According to GGA-PBEsol, MgPb₂ZnTe₄ [R3m] has an atomic volume of 37 Å^3/atom.

According to GGA-PBEsol, Ni₃ZnC [Pm3̄m] (biaxial ε∥ = +0.8%, (001) plane) (remark: without LO-TO splitting) has a highest Γ-point phonon frequency of 660 cm⁻¹.

At the r²SCAN level, HfIrCoAl [F4̄3m] shows a formation enthalpy of -0.9 eV/atom.

At the r²SCAN level, SrCaBi₂O₆ [R3] (remark: without LO-TO splitting) shows a highest Γ-point phonon frequency of 612 cm⁻¹.